Computed values

Within r2SCAN+rVV10, KGaZrBr<sub>6</sub> (P-31c) is found to have a volume of 34.5 Å³ per atom.

Y<sub>5</sub>CoAg<sub>4</sub> (P4/mmm) was studied in r2SCAN meta-GGA, where its shear modulus μ equals 31.8 GPa, its E-modulus equals 83.1 GPa, its transverse contraction ratio equals 0.31, its mass per unit volume equals 6.75 g/cm^3, its bulk modulus (K) equals 72.1 GPa and its universal anisotropy index A^U equals 0.09.

Within r2SCAN+rVV10, C<sub>4</sub>H<sub>4</sub>CuIN<sub>2</sub>S (P-1) is found to have a stiffness coefficient c<sub>45</sub> of -4.6 GPa, a stiffness coefficient c<sub>46</sub> of 0.3 GPa and a stiffness coefficient c<sub>56</sub> of -1.1 GPa.

TmBi<sub>2</sub>O<sub>4</sub>Br (P4/mmm) was studied in r2SCAN meta-GGA, where its 5d-projected electron count per Tm site in the occupied bands equals 1.1, its occupied Tm 5d band centre relative to the VBM equals -3.18 eV, its 6s-projected electron count per Bi site in the occupied bands equals 1.7, its occupied Bi 6s band centre relative to the VBM equals -8.33 eV, its 6p-projected electron count per Bi site in the occupied bands equals 1.4 and its occupied Bi 6p band centre relative to the VBM equals -3.55 eV.

Ta<sub>4</sub>Ir<sub>5</sub>Ga (Pmmm) was studied in r2SCAN meta-GGA, where its theoretical E<sub>g</sub>^SOC equals 0.00 eV.

Within r2SCAN meta-GGA, Y<sub>2</sub>Ir<sub>2</sub>Ga<sub>3</sub> (C2/m) is found to have a ⟨V<sub>Bader</sub>⟩(Y) of 15.3 Å3, a ⟨V<sub>Bader</sub>⟩(Ir) of 25.3 Å3 and a ⟨V<sub>Bader</sub>⟩(Ga) of 16.9 Å3.

Within r2SCAN meta-GGA, Tb<sub>2</sub>Ti<sub>3</sub>Si<sub>4</sub> (P4<sub>1</sub>2<sub>1</sub>2) is found to have an absorptive part ε<sub>2</sub> of the interband dielectric function averaged from 800 to 2500 nm of 31.

Within r2SCAN+rVV10, C<sub>8</sub>H<sub>6</sub>BrN<sub>3</sub>O<sub>2</sub> (P-1) is found to have a Br-site V<sub>zz</sub> of 77.2 ×10²¹ V/m², a quadrupole asymmetry parameter for bromine of 0.05, a magnitude of the Br quadrupole coupling constant of 576 MHz and a highest-frequency Br NQR line of 288 MHz.

ZrTiAsP (P-6m2) was studied in r2SCAN meta-GGA, where its 4p-projected electron count per As site in the occupied bands equals 3.8, its E<sub>F</sub>-referenced center of mass of the occupied As 4p partial DOS equals -3.27 eV, its 3p-projected electron count per P site in the occupied bands equals 3.8 and its E<sub>F</sub>-referenced center of mass of the occupied P 3p partial DOS equals -4.12 eV.

Within r2SCAN meta-GGA, La<sub>2</sub>CuAlS<sub>5</sub> (Cmc2<sub>1</sub>) is found to have an average QTAIM charge of La of 1.91 e, an average QTAIM charge of Cu of 0.45 e, an average QTAIM charge of Al of 2.34 e and an average QTAIM charge of S of -1.32 e.

Rb2CuBr2Cl2 (Cmce) was studied in r2SCAN+U+rVV10, where its formation energy per atom equals -1.51 eV atom⁻¹.

Ti<sub>4</sub>Ta<sub>2</sub>C<sub>5</sub> (C2/m) was studied in r2SCAN meta-GGA, where its bare Drude plasma energy equals 3.65 eV, its smallest eigenvalue of the unscreened plasma frequency tensor equals 3.24 eV, its lowest-energy plasmon equals 22.44 eV, its opaque-surface solar absorptance α<sub>sol</sub> equals 48 %, its VLT (10 nm film) equals 27 % and its hyperbolic window width equals 0.00 eV.

Within r2SCAN meta-GGA, BaNiSi<sub>3</sub> (Cmcm) is found to have a stiffness coefficient c<sub>11</sub> of 160 GPa, a stiffness coefficient c<sub>12</sub> of 53.2 GPa, a stiffness coefficient c<sub>13</sub> of 37.3 GPa, a stiffness coefficient c<sub>22</sub> of 113 GPa, a stiffness coefficient c<sub>23</sub> of 57.8 GPa and a stiffness coefficient c<sub>33</sub> of 147 GPa.

Within r2SCAN+U+rVV10, NH4FeCl3 (P1) is found to have a conduction-band density-of-states effective mass of 19 mₑ, a conduction-band effective DOS at 300 K of 2.1e+21 cm⁻³, a ΔE to next CB (same spin) of 0.06 eV, a hole effective mass of 7.7 mₑ, a m<sub>h</sub>* (DOS) of 8.1 mₑ and a 300 K effective density of valence-band states N<sub>V</sub> of 5.8e+20 cm⁻³.

Pt<sub>4</sub>GaSi<sub>3</sub> (Pm) was studied in r2SCAN meta-GGA, where its absorptive part ε<sub>2</sub> of the interband dielectric function averaged from 800 to 2500 nm equals 8.6.

Li<sub>4</sub>MgReO<sub>6</sub> (C2) was studied in HSE06 hybrid DFT, where its theoretical band-gap energy equals 1.69 eV.